Crystal	Case	Functional	Remark	Result
a free-standing (100) film of 6 cation layers cut from polar orthorhombic (Pca21) Hf0.5Zr0.5O2	polar axis c, Hf and Zr in alternate planes, 1×2 cell, bare	one-shot HSE06 on r2SCAN+rVV10 orbitals and geometries	this method missed its lab check; the k-mesh can miss a band edge	ionisation energy I from bulk Ev at the surface with positive bound charge 8.54 eV; depth of the bulk valence band maximum below the vacuum level of the negative polar face 8.73 eV
a free-standing (110) film of 5 cation layers cut from cubic (Fm-3m) ZrO2	bare, held to its symmetry	one-shot HSE06 on r2SCAN+rVV10 orbitals and geometries	this method missed its lab check; keeps its phase only while its symmetry is held; the k-mesh can miss a band edge	IP (bulk VBM, average of both sides) 6.32 eV
freestanding HfO2 membrane with (001) faces and 6 cation layers, derived from the polar oIII polymorph (Pca2_1)	slab at +1.5% equibiaxial strain, polar axis along [001], coverage of 1 OH⁻ (positive face) and 1 H⁺ (negative face) per 27 Å²	one-shot HSE06 on r2SCAN+rVV10 orbitals and geometries	this method missed its lab check; sensitive to the arrangement of H; the k-mesh can miss a band edge	ionisation energy I from bulk Ev at the surface with positive bound charge 7.68 eV; depth of the bulk valence band maximum below the vacuum level of the negative polar face 7.38 eV
T-phase (P42/nmc) Hf0.5Zr0.5O2 (101) film with 6 layers of metal ions and vacuum on both sides	indexed on a 3.6 × 3.6 × 5.2 Å cell, Hf and Zr in alternate planes, bare, doped with 2 Gd for Hf and 1 O vacancy per 45 Å² cell, dopants in the second cation layer	r2SCAN+rVV10	not checked against measurements; the k-mesh can miss a band edge; 4f levels left out	dopant-side surface ionization potential 5.96 eV; VBM depth below the far-side vacuum level 7.14 eV; electron affinity of the surface near the dopants 2.01 eV; EEA at the face opposite the dopant side 3.19 eV; calculated electronic band gap (counting any surface states) 4.0 eV
a free-standing (101) film of 6 cation layers cut from tetragonal (P42/nmc) HfO2	indexed on a 3.6 × 3.6 × 5.2 Å cell, bare, doped with 1 Y for Hf and 1 interstitial H per 45 Å² cell, dopants in the middle layers	r2SCAN+rVV10	not checked against measurements; the doped film is only metastable; the k-mesh can miss a band edge	ionization energy (IE) on the side with the higher vacuum energy 7.14 eV; ionisation energy on the lower-vacuum-level side 6.98 eV; electron affinity (EA) at the higher-vacuum-level face 2.58 eV; electron affinity of the surface with the lower vacuum level 2.42 eV; calculated electronic band gap (counting any surface states) 4.6 eV
unsupported 6-cation-layer slab model of the rutile (P42/mnm) TiO2 (110) surface	before adsorption	r2SCAN+rVV10	not checked against measurements; the k-mesh can miss a band edge	E_vac − E_VBM averaged over both surfaces 7.62 eV; E_vac − E_CBM averaged over both faces 5.25 eV; calculated electronic band gap (counting any surface states) 2.4 eV